Simulation summary

Crystal & Space group & System & Method & Remark & Electron affinity χ [eV] \\
\hline
HgSnS(11-20) & P3m1, no. 156 & 3.9 Å thin film & PBEsol & - & 3.82 \\
Li2TaO3(010) & C2/m, no. 12 & 8.8 Å thin film & r²SCAN & - & 2.57 \\
SnGeO4(100) & I41md, no. 109 & 9.8 Å thin film & r²SCAN & doubtful: the cell isn't fully relaxed & 6.08 \\
KHBr2(100) & I4/mcm, no. 140 & 3.6 Å thin film & HISS+SOC & - & 1.68 \\
Cd5Se4Te(100) & I-4, no. 82 & 14.6 Å thin film & r²SCAN & - & 4.68 \\
In2Al3P5 & C2 & (100) surface, 13.3 Å film & PBEsol & - & 3.60 \\
HgGaTeI & - & cadmium substituting for gallium (Cd_{Ga}) in a sheet, 1 out of 9 & r²SCAN+rVV10 & doubtful & 5.24 \\
Rb3CoH6(110) & Fm-3m, no. 225 & 8.9 Å thin film & PBEsol & - & 1.78 \\
Cs2NiPo2 & Immm & (010) surface, 8.4 Å film & r²SCAN & - & 2.61 \\
Sc2Se3 & R-3m, no. 166 & isolated sheet, 3-layer-thick film & LDA & - & 5.19 \\
Mo2S2SeTe & Cm, no. 8 & isolated sheet, 1L nanosheet & r²SCAN & doubtful & 4.33 \\
RhAsS(001) & P213, no. 198 & 5.8 Å thin film & PBEsol & - & 4.69 \\